Formula, Space group, Case, Theory, Remark, Electron effective mass [m_0]
HfZrS2Se2, Cm, "sheet, 2 layers", r2SCAN+D3(BJ), doubtful, 0.49
C3Cu2K2Si, "I4mm, tetragonal", -, DFT-PBEsol, -, 0.45
Hf2La4O12Ti, "R-3, rhombohedral", -, DFT-PBEsol, doubtful, 2.53
SiSbTe3, R-3, -, optPBE-vdW, -, 0.12